Calculated properties

Compound & Space group & System & Method & Remark & Static k value & experiment \\
\hline
fergusonite LaNbO4 & - & - & r2SCAN & - & 24 & static permittivity = 20 (ceramic, at microwave frequency) \\
ordered La2Se1.5S0.5Po & Cm, monoclinic & - & PBEsol & - & 17 & - \\
Ba2AuO2Cl & R-3m, rhombohedral & - & PBEsol & - & 9 & - \\
BeCd5Te6 & R3 & - & PBEsol & doubtful & 11 & - \\
Mg2AlNO2 & Cmc21, orthorhombic & - & r2SCAN+D3(BJ) & - & 7 & - \\
La2Si2O7 & C2/m, monoclinic & - & r2SCAN & - & 11 & - \\
In4Al3P6As & Cm, monoclinic & - & PBEsol & - & 13 & - \\
BaCa2Sb2 & P-3m1, trigonal & - & PBEsol & - & 15 & - \\
ordered Al0.5Ga1.5SSe2 & Cm, monoclinic & - & PBEsol & - & 8 & - \\
tetragonal CaWO4 & - & - & r2SCAN & - & 10 & static permittivity = 10 (ceramic, microwave frequency, sintered 1150 C) \\
AgZnPO4 & I-4, tetragonal & -0.8% (001) biaxial strain & PBEsol+U & - & 7 & - \\
Rb2CaThTe4 & P2/m, monoclinic & - & r2SCAN & - & 11 & - \\
ZrSn2O6 & P-31m & - & LDA & - & 17 & - \\
scheelite-type ScVO4 & I41/a, tetragonal & - & PBEsol & - & 23 & - \\
Rb2AlH5 & P4/mmm & on the lattice of Cs2AlH5 & PBEsol & - & 10 & - \\
InGa6P7 & R3m, rhombohedral & at p = 4 GPa & r2SCAN & - & 11 & - \\
Ba2MgS2I2 & I4/mmm, tetragonal & - & PBEsol & - & 12 & - \\
NaRhS2 & R-3m, rhombohedral & - & PBEsol & doubtful & 15 & - \\
chalcopyrite-type CuPN2 & - & uniaxially strained by -3.6% along [001], zero transverse strain & r2SCAN & - & 10 & - \\
SrCa2N2 & P-3m1, trigonal & - & PBEsol & - & 28 & - \\
RbAg2Cl3 & Immm, orthorhombic & - & PBEsol & - & 10 & - \\
Ba5Sb2P2 & Cc, monoclinic & - & r2SCAN & doubtful & 21 & - \\
Zn2AlBiO6 & R3, rhombohedral & -1% (11-20) biaxial strain & PBEsol & doubtful & 16 & - \\
AgBSe2 & Cc & at 4 GPa & PBEsol & doubtful & 13 & - \\